Calculated properties

tetragonal MnFeNi₂B₂ in P4̄2m, no. 111 by DFT (PBEsol) → density 8.08 g/cm³, E_compound − E_competing phases 44 meV/atom, N(E_F) 0.86 per eV per atom
monoclinic CmPS₃ in P2₁/c, no. 14 by r²SCAN+rVV10 → density 5.55 g/cm³, E_compound − E_competing phases 151 meV/atom, cohesion energy 4.55 eV per atom
orthorhombic W₂FeB₂ in Immm, no. 71 by r2SCAN meta-GGA → density 14.30 g/cm³, cohesion energy 6.96 eV per atom, N(E_F) 0.411 per eV per atom
monoclinic AlZrBO₅ in C2/c, no. 15 by r2SCAN meta-GGA → density 4.83 g/cm³, cohesion energy 6.89 eV per atom
TlAgF4 in R-3m by r2SCAN meta-GGA → density 7.47 g/cm³, E_compound − E_competing phases 6 meV/atom, cohesion energy 3.15 eV per atom
tetragonal Ti₃InBi in I4/mmm, no. 139 by r²SCAN+rVV10 → density 7.78 g/cm³, cohesion energy 4.25 eV per atom, N(E_F) 0.444 per eV per atom
triclinic TlAuHfO₅ in P1, no. 1 by r2SCAN meta-GGA → density 9.71 g/cm³, cohesion energy 4.95 eV per atom
monoclinic Cs₅GeO₃(NH)(NH₂) in C2/m, no. 12 by r2SCAN meta-GGA → density 4.49 g/cm³, cohesion energy 3.35 eV per atom
monoclinic CeScCdH₇ in Cm, no. 8 by r²SCAN+rVV10 → density 4.98 g/cm³, E_compound − E_competing phases 141 meV/atom, cohesion energy 2.99 eV per atom, N(E_F) 0.15 per eV per atom
trigonal Co₃NiSn₂ in P3̄m1, no. 164 by r2SCAN meta-GGA → density 9.41 g/cm³, E_compound − E_competing phases 195 meV/atom, cohesion energy 4.10 eV per atom, N(E_F) 0.31 per eV per atom
rhombohedral Tl₂O₃ in R3̄, no. 148 by r2SCAN meta-GGA → density 10.11 g/cm³, E_compound − E_competing phases 35 meV/atom, cohesion energy 3.26 eV per atom; vs experiment: Tl2O3 (Ia-3): density = 10.19 g/cm³ (288 to 298 K, black form), cohesive energy = 3.12 eV per atom (heats of formation)
MgO in P63/mmc by r²SCAN+rVV10 → density 3.61 g/cm³, cohesion energy 5.32 eV per atom; vs experiment: MgO (Fm-3m): cohesive energy = 1000 kJ/mol (enthalpy of atomization); MgO (periclase, Fm-3m): density = 3583 kg/m³, or 3.583 g/cm³
W5AuBi in R3m by r2SCAN meta-GGA → density 18.06 g/cm³, E_compound − E_competing phases 670 meV/atom, cohesion energy 5.84 eV per atom, N(E_F) 0.41 per eV per atom
Nb6WBi in P4/nmm by r2SCAN meta-GGA → density 10.15 g/cm³, E_compound − E_competing phases 37 meV/atom, cohesion energy 6.11 eV per atom, N(E_F) 0.87 per eV per atom
monoclinic Lu₂NiO₅ in C2/m, no. 12 by r²SCAN+U → density 8.63 g/cm³, E_compound − E_competing phases 43 meV/atom
monoclinic Cu₂ZnAs₂ in C2, no. 5 by r²SCAN+rVV10 → density 6.26 g/cm³, E_compound − E_competing phases 55 meV/atom, cohesion energy 3.28 eV per atom, N(E_F) 0.16 per eV per atom